Calculations on dibarium silicide in Fm-3m with r²SCAN yield a per-axis rms displacement of Ba atoms from equilibrium at 0 K of 0.046 Å and a per-axis rms displacement of Si atoms from equilibrium at 0 K of 0.063 Å.
Calculations on GST-124 in R3m with r²SCAN+rVV10 yield a per-axis rms displacement of Ge atoms from equilibrium at 0 K of 0.050 Å, a per-axis rms displacement of Sb atoms from equilibrium at 0 K of 0.044 Å and a per-axis rms displacement of Te atoms from equilibrium at 0 K of 0.042 Å.
Calculations on Rb2(OH)Br in P21/m with r²SCAN+rVV10 yield a per-axis rms displacement of Rb atoms from equilibrium at 0 K of 0.055 Å, a per-axis rms displacement of O atoms from equilibrium at 0 K of 0.079 Å, a per-axis rms displacement of H atoms from equilibrium at 0 K of 0.161 Å and a per-axis rms displacement of Br atoms from equilibrium at 0 K of 0.057 Å.
Calculations on Cs2VF6 in Immm with r²SCAN+U yield a per-axis rms displacement of Cs atoms from equilibrium at 0 K of 0.051 Å, a per-axis rms displacement of V atoms from equilibrium at 0 K of 0.049 Å and a per-axis rms displacement of F atoms from equilibrium at 0 K of 0.077 Å.
Calculations on FeAlF6 in R-3 with r²SCAN+U yield a per-axis rms displacement of Fe atoms from equilibrium at 0 K of 0.038 Å, a per-axis rms displacement of Al atoms from equilibrium at 0 K of 0.043 Å and a per-axis rms displacement of F atoms from equilibrium at 0 K of 0.060 Å.
Calculations on BaRu2O6 in P-31m with r²SCAN yield a per-axis rms displacement of Ba atoms from equilibrium at 0 K of 0.040 Å, a per-axis rms displacement of Ru atoms from equilibrium at 0 K of 0.033 Å and a per-axis rms displacement of O atoms from equilibrium at 0 K of 0.058 Å.
Calculations on Heusler Co2VGa with r²SCAN yield a per-axis rms displacement of Co atoms from equilibrium at 0 K of 0.039 Å, a per-axis rms displacement of V atoms from equilibrium at 0 K of 0.038 Å and a per-axis rms displacement of Ga atoms from equilibrium at 0 K of 0.037 Å.
With r²SCAN+rVV10, we obtain for MnS2 in P-3m1 a per-axis rms displacement of Mn atoms from equilibrium at 0 K of 0.043 Å and a per-axis rms displacement of S atoms from equilibrium at 0 K of 0.049 Å.
Calculations on CuScZrS4 in Imma with r²SCAN yield a per-axis rms displacement of Cu atoms from equilibrium at 0 K of 0.050 Å, a per-axis rms displacement of Sc atoms from equilibrium at 0 K of 0.047 Å, a per-axis rms displacement of Zr atoms from equilibrium at 0 K of 0.040 Å and a per-axis rms displacement of S atoms from equilibrium at 0 K of 0.050 Å.
Calculations on AgZn2AlS4 in I-42m with r²SCAN yield a per-axis rms displacement of Ag atoms from equilibrium at 0 K of 0.051 Å, a per-axis rms displacement of Zn atoms from equilibrium at 0 K of 0.049 Å, a per-axis rms displacement of Al atoms from equilibrium at 0 K of 0.051 Å and a per-axis rms displacement of S atoms from equilibrium at 0 K of 0.051 Å.
With r²SCAN, we obtain for Zr2FeNiSb2 in I-42d a per-axis rms displacement of Zr atoms from equilibrium at 0 K of 0.034 Å, a per-axis rms displacement of Fe atoms from equilibrium at 0 K of 0.038 Å, a per-axis rms displacement of Ni atoms from equilibrium at 0 K of 0.040 Å and a per-axis rms displacement of Sb atoms from equilibrium at 0 K of 0.032 Å.
Calculations on AgPN2 in I-42d with r²SCAN yield a per-axis rms displacement of Ag atoms from equilibrium at 0 K of 0.041 Å, a per-axis rms displacement of P atoms from equilibrium at 0 K of 0.037 Å and a per-axis rms displacement of N atoms from equilibrium at 0 K of 0.051 Å.
With r²SCAN, we obtain for La2O in P4/mmm a per-axis rms displacement of La atoms from equilibrium at 0 K of 0.040 Å and a per-axis rms displacement of O atoms from equilibrium at 0 K of 0.065 Å.
With r²SCAN, we obtain for Gd2TiO5 in Pnma a per-axis rms displacement of Gd atoms from equilibrium at 0 K of 0.033 Å, a per-axis rms displacement of Ti atoms from equilibrium at 0 K of 0.039 Å and a per-axis rms displacement of O atoms from equilibrium at 0 K of 0.057 Å.
Calculations on Ca2MgF6 in P42/mnm with r²SCAN yield a per-axis rms displacement of Ca atoms from equilibrium at 0 K of 0.050 Å, a per-axis rms displacement of Mg atoms from equilibrium at 0 K of 0.052 Å and a per-axis rms displacement of F atoms from equilibrium at 0 K of 0.067 Å.
With r²SCAN, we obtain for Cr4SiSe8 in F-43m a per-axis rms displacement of Cr atoms from equilibrium at 0 K of 0.044 Å, a per-axis rms displacement of Si atoms from equilibrium at 0 K of 0.048 Å and a per-axis rms displacement of Se atoms from equilibrium at 0 K of 0.041 Å.
With r²SCAN, we obtain for BaSn4(PO4)6 in R-3 a per-axis rms displacement of Ba atoms from equilibrium at 0 K of 0.042 Å, a per-axis rms displacement of Sn atoms from equilibrium at 0 K of 0.031 Å, a per-axis rms displacement of P atoms from equilibrium at 0 K of 0.039 Å and a per-axis rms displacement of O atoms from equilibrium at 0 K of 0.060 Å.
Calculations on Li6Pb2O7 in P-1 with r²SCAN yield a per-axis rms displacement of Li atoms from equilibrium at 0 K of 0.087 Å, a per-axis rms displacement of Pb atoms from equilibrium at 0 K of 0.030 Å and a per-axis rms displacement of O atoms from equilibrium at 0 K of 0.063 Å.
With r²SCAN, we obtain for LaCO in C2/m a per-axis rms displacement of La atoms from equilibrium at 0 K of 0.033 Å, a per-axis rms displacement of C atoms from equilibrium at 0 K of 0.072 Å and a per-axis rms displacement of O atoms from equilibrium at 0 K of 0.059 Å.
Calculations on AgGaSiSe4 in I-4 with r²SCAN+rVV10 yield a per-axis rms displacement of Ag atoms from equilibrium at 0 K of 0.052 Å, a per-axis rms displacement of Ga atoms from equilibrium at 0 K of 0.045 Å, a per-axis rms displacement of Si atoms from equilibrium at 0 K of 0.050 Å and a per-axis rms displacement of Se atoms from equilibrium at 0 K of 0.045 Å.
Calculations on SrCaLaSbO6 in Pc with r²SCAN yield a per-axis rms displacement of Sr atoms from equilibrium at 0 K of 0.041 Å, a per-axis rms displacement of Ca atoms from equilibrium at 0 K of 0.043 Å, a per-axis rms displacement of La atoms from equilibrium at 0 K of 0.034 Å, a per-axis rms displacement of Sb atoms from equilibrium at 0 K of 0.029 Å and a per-axis rms displacement of O atoms from equilibrium at 0 K of 0.059 Å.
With r²SCAN, we obtain for Zr2Ni2AlBi in I-42d a per-axis rms displacement of Zr atoms from equilibrium at 0 K of 0.035 Å, a per-axis rms displacement of Ni atoms from equilibrium at 0 K of 0.040 Å, a per-axis rms displacement of Al atoms from equilibrium at 0 K of 0.049 Å and a per-axis rms displacement of Bi atoms from equilibrium at 0 K of 0.029 Å.
Calculations on TbPO4 in I41/amd with r²SCAN yield a per-axis rms displacement of Tb atoms from equilibrium at 0 K of 0.029 Å, a per-axis rms displacement of P atoms from equilibrium at 0 K of 0.037 Å and a per-axis rms displacement of O atoms from equilibrium at 0 K of 0.055 Å.
Calculations on BaSrCaSeO6 in F-43m with r²SCAN yield a per-axis rms displacement of Ba atoms from equilibrium at 0 K of 0.034 Å, a per-axis rms displacement of Sr atoms from equilibrium at 0 K of 0.047 Å, a per-axis rms displacement of Ca atoms from equilibrium at 0 K of 0.042 Å, a per-axis rms displacement of Se atoms from equilibrium at 0 K of 0.031 Å and a per-axis rms displacement of O atoms from equilibrium at 0 K of 0.062 Å.
Calculations on Zn2SnSiN4 in I-4 with r²SCAN yield a per-axis rms displacement of Zn atoms from equilibrium at 0 K of 0.040 Å, a per-axis rms displacement of Sn atoms from equilibrium at 0 K of 0.031 Å, a per-axis rms displacement of Si atoms from equilibrium at 0 K of 0.039 Å and a per-axis rms displacement of N atoms from equilibrium at 0 K of 0.050 Å.
With r²SCAN+rVV10, we obtain for CmTeCl in P4/nmm an rms vibrational amplitude of curium atoms along a single axis at 0 K of 0.032 Å, a per-axis rms displacement of Te atoms from equilibrium at 0 K of 0.037 Å and a per-axis rms displacement of Cl atoms from equilibrium at 0 K of 0.053 Å.
With r²SCAN+U, we obtain for chromium(II) orthophosphate in P21/c a per-axis rms displacement of Cr atoms from equilibrium at 0 K of 0.044 Å, a per-axis rms displacement of P atoms from equilibrium at 0 K of 0.039 Å and a per-axis rms displacement of O atoms from equilibrium at 0 K of 0.056 Å.
With r²SCAN, we obtain for Co2GeS4 in Fd-3m a per-axis rms displacement of Co atoms from equilibrium at 0 K of 0.041 Å, a per-axis rms displacement of Ge atoms from equilibrium at 0 K of 0.041 Å and a per-axis rms displacement of S atoms from equilibrium at 0 K of 0.050 Å.
Calculations on PdGeF6 in P-31c with r²SCAN yield a per-axis rms displacement of Pd atoms from equilibrium at 0 K of 0.037 Å, a per-axis rms displacement of Ge atoms from equilibrium at 0 K of 0.036 Å and a per-axis rms displacement of F atoms from equilibrium at 0 K of 0.061 Å.
With r²SCAN, we obtain for K3Ta3Si2O13 in P-62m a per-axis rms displacement of K atoms from equilibrium at 0 K of 0.061 Å, a per-axis rms displacement of Ta atoms from equilibrium at 0 K of 0.028 Å, a per-axis rms displacement of Si atoms from equilibrium at 0 K of 0.039 Å and a per-axis rms displacement of O atoms from equilibrium at 0 K of 0.059 Å.
Calculations on ZnBeS2 in I-42d with r²SCAN yield a per-axis rms displacement of Zn atoms from equilibrium at 0 K of 0.045 Å, a per-axis rms displacement of Be atoms from equilibrium at 0 K of 0.067 Å and a per-axis rms displacement of S atoms from equilibrium at 0 K of 0.047 Å.
Calculations on samarium orthotantalate in P2/c with r²SCAN yield a per-axis rms displacement of Sm atoms from equilibrium at 0 K of 0.030 Å, a per-axis rms displacement of Ta atoms from equilibrium at 0 K of 0.027 Å and a per-axis rms displacement of O atoms from equilibrium at 0 K of 0.054 Å.